{"compound": "Mg2Te3O8", "space_group": "C2/c, no. 15", "method": "r2SCAN for the defects, against the other code's G0W0 band edges", "p-type pinning level above the G0W0 valence band edge [eV]": 1.79, "E_CBM(G0W0) − EF at the n-type doping limit [eV]": 1.39}
{"compound": "LiNO3", "space_group": "R-3c, no. 167", "method": "r2SCAN+rVV10 for the defects, against the other code's G0W0 band edges", "p-type pinning level above the G0W0 valence band edge [eV]": 3.22, "E_CBM(G0W0) − EF at the n-type doping limit [eV]": 1.64}
{"compound": "xenotime-type ScAsO4", "method": "r2SCAN for the defects, against the other code's G0W0 band edges", "p-type pinning level above the G0W0 valence band edge [eV]": 1.98, "E_CBM(G0W0) − EF at the n-type doping limit [eV]": 1.36}
{"compound": "CaAl2O4", "space_group": "P21/m", "method": "r2SCAN for the defects, against the other code's G0W0 band edges", "p-type pinning level above the G0W0 valence band edge [eV]": 1.86, "E_CBM(G0W0) − EF at the n-type doping limit [eV]": 1.50}
{"compound": "CaCu2O4", "space_group": "I41/a, no. 88", "method": "r2SCAN for the defects, against the other code's G0W0 band edges", "p-type pinning level above the G0W0 valence band edge [eV]": 0.06}
{"compound": "BaCa2Ga6O12", "space_group": "P-6, no. 174", "method": "r2SCAN for the defects, against the other code's G0W0 band edges", "p-type pinning level above the G0W0 valence band edge [eV]": 3.95, "E_CBM(G0W0) − EF at the n-type doping limit [eV]": 4.52}
{"compound": "X2-Y2SiO5", "method": "r2SCAN for the defects, against the other code's G0W0 band edges", "p-type pinning level above the G0W0 valence band edge [eV]": 1.75, "E_CBM(G0W0) − EF at the n-type doping limit [eV]": 0.68}
{"compound": "Ba2Ta2O7", "space_group": "Cmcm, no. 63", "method": "r2SCAN for the defects, against the other code's G0W0 band edges", "p-type pinning level above the G0W0 valence band edge [eV]": 2.42, "E_CBM(G0W0) − EF at the n-type doping limit [eV]": 0.35}